First-principles data

Sr2PdF6 [Cmce]
functional: r2SCAN
electrons per atom (filled shells, Pd 4d): 8.4
band centre from the valence band top (filled shells, Pd 4d): -1.21 eV
electrons per atom (filled shells, F 2p): 5.7
band centre from the valence band top (filled shells, F 2p): -3.94 eV

SrPd6Ga4 [P-6m2]
functional: r2SCAN
mean Bader basin volume (Sr): 17.6 Å³
mean Bader basin volume (Pd): 18.6 Å³
mean Bader basin volume (Ga): 13.6 Å³

Tl3RhO6 [R-3]
functional: HSE06
calculated band gap: 0.46 eV

CsInSb [C2/m]
functional: r2SCAN+rVV10
electrons per atom (filled shells, Cs 5p): 5.9
band centre from the valence band top (filled shells, Cs 5p): -9.93 eV
electrons per atom (filled shells, In 5s): 1.2
band centre from the valence band top (filled shells, In 5s): -5.61 eV
electrons per atom (filled shells, In 5p): 1.9
electrons per atom (filled shells, Sb 5s): 1.6

MgAu2F8 [P21/c]
functional: r2SCAN
field gradient Vzz (Mg): -0.74 ×10²¹ V/m²
field gradient's asymmetry (Mg): 0.49
quadrupole coupling size (Mg): 3.56 MHz
highest NQR line (Mg): 1.02 MHz

Ca2Ni7 [R-3m]
functional: r2SCAN
log moment slope with log volume: 1.27
hydrostatic bulk modulus: 122 GPa

SrAg3Bi2 [C2/m]
functional: r2SCAN+rVV10
volume: 25.1 Å³ per atom

Y3CuAu2 [P-3m1]
functional: r2SCAN
colour CIELAB (L*): 67
colour CIELAB (a*): 14
colour CIELAB (b*): 7
colour CIELAB (C*): 15

Ti4MoCu [P4/mmm]
functional: r2SCAN
unscreened plasma energy of free electrons: 4.36 eV
least unscreened plasma energy over polarisations: 3.01 eV
lowest plasmon: 14.11 eV
plasmonic quality −ε1/ε2 at 633 nm: 0.15
sunlight absorbed by an opaque piece: 38 %
daylight through a 10 nm film: 21 %

FeGa2Cl6 [C2/c]
functional: r2SCAN+U+rVV10
mean Bader basin volume (Fe): 11.8 Å³
mean Bader basin volume (Ga): 15.1 Å³
mean Bader basin volume (Cl): 30.2 Å³

Y6CoI10 [P-1]
functional: HSE06
calculated least direct gap: 0.74 eV
calculated band gap with spin-orbit coupling: 0.68 eV

C2H13NO12Se2U [P-1]
functional: r2SCAN+rVV10
field gradient Vzz (N): 1.79 ×10²¹ V/m²
field gradient's asymmetry (N): 0.09
quadrupole coupling size (N): 0.886 MHz
highest NQR line (N): 0.684 MHz
field gradient Vzz (U): 99.6 ×10²¹ V/m²
field gradient's asymmetry (U): 0.34

Ca2Ag3Al [Fmmm]
functional: r2SCAN
absorption of a small sphere in water (400 to 700 nm): 32 μm²/μm³
absorption of a small sphere in water (700 to 1350 nm): 6.7 μm²/μm³

SrScAsH2 [Cmcm]
functional: r2SCAN
electrons per atom (filled shells, H 1s): 1.5
band centre from the Fermi level (filled shells, H 1s): -3.84 eV

ScHfAg6 [Pmm2]
functional: r2SCAN
field gradient Vzz (Sc): 0.99 ×10²¹ V/m²
field gradient's asymmetry (Sc): 0.22
quadrupole coupling size (Sc): 5.28 MHz
highest NQR line (Sc): 1.13 MHz
field gradient Vzz (Hf): 6.66 ×10²¹ V/m²
field gradient's asymmetry (Hf): 0.63

PbMn7O12 [Im-3]
functional: r2SCAN+U
interband ε2 (0.5 eV): 8.6
interband ε2 (0.75 eV): 8.9
interband ε2 (1 eV): 7.7
interband ε2 (1.25 eV): 5.1
interband ε2 (1.5 eV): 2.2
interband ε2 (2 eV): 3.5

Hf2NbFe [P4/mmm]
functional: r2SCAN
interband ε2 (0.5 eV): 57
interband ε2 (0.75 eV): 53
interband ε2 (1 eV): 45
interband ε2 (1.25 eV): 42
interband ε2 (1.5 eV): 31
interband ε2 (2 eV): 19

Sc8IrCu2 [C2/m]
functional: r2SCAN
field gradient Vzz (Cu): -4.15 ×10²¹ V/m²
field gradient's asymmetry (Cu): 0.48
quadrupole coupling size (Cu): 22.1 MHz
highest NQR line (Cu): 11.4 MHz

LaPd6Al4 [P-6m2]
functional: r2SCAN
unscreened plasma energy of free electrons: 4.04 eV
least unscreened plasma energy over polarisations: 3.75 eV
lowest plasmon: 15.16 eV
plasmonic quality −ε1/ε2 at 633 nm: 0.26
sunlight absorbed by an opaque piece: 40 %
daylight through a 10 nm film: 31 %

Sr3Ni4Cu2P6 [Immm]
functional: r2SCAN
calculated band gap: 0.00 eV

Hf3TaC2As2 [P3m1]
functional: r2SCAN
plasma frequency: 3.65 eV
rms Fermi velocity: 4.57 ×10⁵ m/s
resistivity times mean free path: 17.4 ×10⁻¹⁶ Ω m²
lowest plasma frequency: 2.89 eV
highest plasma frequency: 3.98 eV
resistivity times mean free path along best axis: 14.7 ×10⁻¹⁶ Ω m²

NiIn2Se4 [P1]
functional: r2SCAN+rVV10
nearest neighbours (Ni–Se): 2.39 Å
nearest neighbours (In–Se): 2.60 Å

DyPt2Si [Pnma]
functional: r2SCAN
plasma frequency: 2.77 eV
rms Fermi velocity: 3.72 ×10⁵ m/s
resistivity times mean free path: 25.5 ×10⁻¹⁶ Ω m²
lowest plasma frequency: 2.31 eV
highest plasma frequency: 3.01 eV
resistivity times mean free path along best axis: 21.8 ×10⁻¹⁶ Ω m²

NaRhF4 [P2_1/c]
functional: r2SCAN
electron mass (along c): 1.1 m_e
electron mass (along b): 16 m_e